Computed values

A free-standing 1.48 nm diameter [100] nanowire of HfSi2 (Cmcm) (39 atoms per repeat, as Hf13Si26, 300 K, current along the wire) was studied in PBEsol + non-self-consistent spin-orbit coupling on rescaled r²SCAN geometries (remark: not checked against measurements; partly reconstructed from the ideal cut), where its ballistic conductance G_b equals 4.00 G₀, its ballistic conductance normalised to cross-sectional area equals 0.182 ×10¹⁵ S/m², its per-area ballistic conductance ratio (G/A)/(G/A)_bulk equals 0.492 and its fraction of bulk conductivity at the same constant scattering time equals 0.204.
Within DFT-r2SCAN, a free-standing 1.02 nm diameter [100] nanowire of Nb3Al (Pm-3n) (24 atoms per repeat, as Al6Nb18, 300 K, current along the wire) (remark: not checked against measurements; magnetic here, unlike the bulk, perhaps spuriously) is found to have a ballistic conductance G_b of 3.02 G₀, a ballistic conductance normalised to cross-sectional area of 0.288 ×10¹⁵ S/m², a per-area ballistic conductance ratio (G/A)/(G/A)_bulk of 0.298, a fraction of bulk conductivity at the same constant scattering time of 0.215 and a majority-spin ballistic conductance fraction G_maj/(G_maj + G_min) of 75 %.